* clean InP(110) slab, surface P atom (bonded to 3 In, and to Si of the adsorbate; 0.4 Å below the adsorbate-free surface's top heavy atom) beside reacted SiCl4 (split into Cl3Si (on P) and Cl (on In)), adsorbed at an areal density of 0.68/nm²: r2SCAN ΔSCF on r2SCAN+rVV10 geometries (remark: its lab check passed, but had no case like this; other products may be lower) EB(P 2p3/2) (adsorbate-free surface E_vac = 0, calibrated to one experimental line) 134.08 eV, P 2p3/2 chemical shift referenced to the substrate's own P 2p3/2 line 0.75 eV, P 2p3/2 BE shift from the substrate line (initial-state part only) 0.40 eV, final-state contribution to the P 2p3/2 core-level shift relative to the substrate peak 0.35 eV
* monoclinic HfO₂(001) after fluorination, with 7.6 F atoms/nm² in bridge sites, P atom (bonded to 3 H, and to Hf of the surface) of intact adsorbed PH3, adsorbed at an areal density of 0.95/nm²: PBEsol ΔSCF on r2SCAN+rVV10 geometries (remark: its lab check passed, but had no case like this; one of several forms of this termination; the surface is metastable, as it has a lower form) EB(P 2p3/2) (adsorbate-free surface E_vac = 0, calibrated to one experimental line) 137.07 eV
* H_fcc/Ru(0001) at θ_H = 1, P atom (bonded to 3 Cl, and to Ru of the surface) of intact adsorbed PCl3, adsorbed at an areal density of 0.99/nm²: RPBE ΔSCF on r2SCAN+rVV10 geometries (remark: its lab check passed, but had no case like this) EB(P 2p3/2) (EF = 0, calibrated to one experimental line) 132.25 eV